Simulation summary

## Al2B2P3As (P3m1)
PET-MAD-S 1.6 (machine-learned potential) results
shear modulus (Hill average): 67.67 GPa
Young's modulus (Hill average): 166.3 GPa
elastic constant C11: 181.4 GPa
elastic constant C12: 45.24 GPa
elastic constant C13: 49.07 GPa
elastic constant C33: 289.6 GPa

## intermetallic TiV2Cr (P4/mmm, No. 123)
PET-OMat-S (machine-learned potential) results
remark: doubtful: the cell is unstable against strain in DFT
shear modulus (Hill average): 25.28 GPa
Young's modulus (Hill average): 71.96 GPa
elastic constant C11: 262.6 GPa
elastic constant C12: 115.7 GPa
elastic constant C13: 110.3 GPa
elastic constant C33: 216.2 GPa

## YTaN2O (Pmc21, No. 26)
SevenNet-l3i5 (machine-learned potential) results
shear modulus (Hill average): 49.43 GPa
Young's modulus (Hill average): 134.2 GPa
Poisson's ratio (Hill average): 0.357
longitudinal speed of sound in a polycrystal: 5.356 km/s
transverse speed of sound in a polycrystal: 2.525 km/s
elastic Debye temperature: 355.8 K

## Ti4Ru8SnGe3 (Pm-3m)
PET-MAD-S 1.6 (machine-learned potential) results
shear modulus (Hill average): 121.8 GPa
Young's modulus (Hill average): 304.7 GPa
highest zone-centre vibration of the computed cell: 338.6 cm⁻¹
energy of mixing from TiRu2Ge and TiRu2Sn in the Fm-3m structure: 5.837 meV/atom
Poisson's ratio (Hill average): 0.251
longitudinal speed of sound in a polycrystal: 6.122 km/s

## intermetallic Co2Pt3Cu3 (R3m, No. 160)
MACE-MPA-0 (machine-learned potential) results
shear modulus (Hill average): 65.85 GPa
Young's modulus (Hill average): 176.9 GPa
elastic constant C11: 326.1 GPa
elastic constant C12: 147.3 GPa
elastic constant C13: 118.5 GPa
elastic constant C33: 281.0 GPa

## intermetallic Pu2TaRh9 (P-3m1, No. 164)
DFT-PBEsol results
shear modulus (Hill average): 99.14 GPa
Young's modulus (Hill average): 263.5 GPa
highest zone-centre vibration of the computed cell: 217.3 cm⁻¹
Poisson's ratio (Hill average): 0.329
longitudinal speed of sound in a polycrystal: 5.122 km/s
transverse speed of sound in a polycrystal: 2.587 km/s

## ordered In0.5Al0.5P0.25As0.75 (Cmm2, No. 35)
MACE-MPA-0 (machine-learned potential) results
shear modulus (Hill average): 27.94 GPa
Young's modulus (Hill average): 73.71 GPa
Poisson's ratio (Hill average): 0.319
Vickers hardness (empirical estimate): 4.219 GPa
longitudinal speed of sound in a polycrystal: 4.897 km/s
transverse speed of sound in a polycrystal: 2.524 km/s

## BaCuAs (I41md)
DFT-PBEsol results
shear modulus (Hill average): 35.24 GPa
Young's modulus (Hill average): 88.02 GPa
elastic constant C11: 103.2 GPa
elastic constant C12: 31.54 GPa
elastic constant C13: 34.04 GPa
elastic constant C33: 122.4 GPa

## Sc3Al5Ir4Co2Ni2 (Pm, No. 6)
SevenNet-0 (machine-learned potential) results
shear modulus (Hill average): 36.26 GPa
Young's modulus (Hill average): 102.5 GPa
highest zone-centre vibration of the computed cell: 322.6 cm⁻¹
Poisson's ratio (Hill average): 0.414
longitudinal speed of sound in a polycrystal: 5.128 km/s
transverse speed of sound in a polycrystal: 1.968 km/s

## Zr3Hf3GeSi2 (P-62m, No. 189)
PET-MAD-S 1.6 (machine-learned potential) results
shear modulus (Hill average): 66.59 GPa
Young's modulus (Hill average): 168.6 GPa
elastic constant C11: 212.6 GPa
elastic constant C12: 69.90 GPa
elastic constant C13: 90.56 GPa
elastic constant C33: 159.6 GPa

## TaNb3Ni4 (I4mm)
MACE-MPA-0 (machine-learned potential) results
shear modulus (Hill average): 52.12 GPa
Young's modulus (Hill average): 140.2 GPa
highest zone-centre vibration of the computed cell: 164.3 cm⁻¹
energy of mixing from TaNi and NbNi in the P4/nmm structure: -5.816 meV/atom
Poisson's ratio (Hill average): 0.345
longitudinal speed of sound in a polycrystal: 4.707 km/s

## ordered Ga0.5Al0.5P0.25Sb0.75 (Cm, No. 8)
PET-MAD-S 1.6 (machine-learned potential) results
shear modulus (Hill average): 32.25 GPa
Young's modulus (Hill average): 81.17 GPa
Poisson's ratio (Hill average): 0.258
Vickers hardness (empirical estimate): 4.870 GPa
longitudinal speed of sound in a polycrystal: 4.650 km/s
transverse speed of sound in a polycrystal: 2.654 km/s

## lanthanum copper oxide (LaCuO3) (Ama2, No. 40)
DFT-PBEsol results
shear modulus (Hill average): 54.23 GPa
Young's modulus (Hill average): 142.2 GPa
Poisson's ratio (Hill average): 0.311
longitudinal speed of sound in a polycrystal: 5.690 km/s
transverse speed of sound in a polycrystal: 2.981 km/s

## FePd2Cu (I4/mmm)
PET-OMat-S (machine-learned potential) results
shear modulus (Hill average): 55.81 GPa
Young's modulus (Hill average): 149.6 GPa
elastic constant C11: 208.1 GPa
elastic constant C12: 107.4 GPa
elastic constant C13: 145.9 GPa
elastic constant C33: 190.8 GPa

## RbAuO (I4/mmm)
optB88-vdW results
shear modulus (Hill average): 16.09 GPa
Young's modulus (Hill average): 42.21 GPa
elastic constant C11: 63.40 GPa
elastic constant C12: 29.82 GPa
elastic constant C13: 19.14 GPa
elastic constant C33: 73.76 GPa

## intermetallic MgSc3Ni2 (P4/mmm, No. 123)
SevenNet-l3i5 (machine-learned potential) results
shear modulus (Hill average): 21.30 GPa
Young's modulus (Hill average): 57.89 GPa
elastic constant C11: 120.2 GPa
elastic constant C12: 57.28 GPa
elastic constant C13: 56.44 GPa
elastic constant C33: 67.45 GPa

## In5GaAsPSb4 (Cm)
PET-MAD-S 1.6 (machine-learned potential) results
shear modulus (Hill average): 23.62 GPa
Young's modulus (Hill average): 60.91 GPa
highest zone-centre vibration of the computed cell: 290.8 cm⁻¹
energy of mixing from In5GaAs2Sb4 and In5GaP2Sb4 in the Cm structure: -0.565 meV/atom
Poisson's ratio (Hill average): 0.289
Vickers hardness (empirical estimate): 3.567 GPa

## ordered InTe0.25Se0.5S0.25 (Pm, No. 6)
rev-vdW-DF2 results
shear modulus (Hill average): 12.74 GPa
Young's modulus (Hill average): 32.39 GPa
Poisson's ratio (Hill average): 0.271

## yttrium bismuth vanadium oxide (YBiV2O8) (I-4m2, No. 119)
DFT-PBEsol results
shear modulus (Hill average): 43.30 GPa
Young's modulus (Hill average): 116.9 GPa
energy of mixing from BiVO4 and YVO4 in the I41/amd structure: 5.321 meV/atom
Poisson's ratio (Hill average): 0.349
longitudinal speed of sound in a polycrystal: 5.926 km/s
transverse speed of sound in a polycrystal: 2.850 km/s

## intermetallic FeCo2Ni2 (R3m, No. 160)
MACE-MPA-0 (machine-learned potential) results
shear modulus (Hill average): 85.04 GPa
Young's modulus (Hill average): 221.1 GPa
elastic constant C11: 324.1 GPa
elastic constant C12: 125.3 GPa
elastic constant C13: 98.88 GPa
elastic constant C33: 360.9 GPa

## rubidium magnesium iron hydride (Rb2MgFeH6) (P-3m1, No. 164)
DFT-r2SCAN results
shear modulus (Hill average): 14.52 GPa
Young's modulus (Hill average): 36.09 GPa
elastic constant C11: 40.33 GPa
elastic constant C12: 14.35 GPa
elastic constant C13: -1.14 GPa
elastic constant C33: 119.0 GPa

## ordered Ca2Pb3As3O12Br0.5Cl0.5 (P-3, No. 147)
DFT-HSE06 results
shear modulus (Hill average): 20.08 GPa
Young's modulus (Hill average): 54.34 GPa
highest zone-centre vibration of the computed cell: 909.3 cm⁻¹
energy of mixing from Ca2Pb3As3O12Cl and Ca2Pb3As3O12Br in the P63/m structure: -0.002 meV/atom
Poisson's ratio (Hill average): 0.353
longitudinal speed of sound in a polycrystal: 3.865 km/s

## HgZnS2 (I-42d)
DFT-r2SCAN results
shear modulus (Hill average): 23.74 GPa
Young's modulus (Hill average): 63.83 GPa
elastic constant C11: 88.49 GPa
elastic constant C12: 59.85 GPa
elastic constant C13: 58.69 GPa
elastic constant C33: 83.15 GPa

## intermetallic Sr3MgPd3 (Cmcm, No. 63)
PET-MAD-S 1.6 (machine-learned potential) results
shear modulus (Hill average): 20.50 GPa
Young's modulus (Hill average): 53.67 GPa
Poisson's ratio (Hill average): 0.309
longitudinal speed of sound in a polycrystal: 3.670 km/s
transverse speed of sound in a polycrystal: 1.930 km/s
elastic Debye temperature: 216.5 K